Calculated properties

- In₂GeSiO₇ (Cm), +3% biaxial strain in the (001) plane: GW (G0W0 from PBE) calculated bandgap 3.99 eV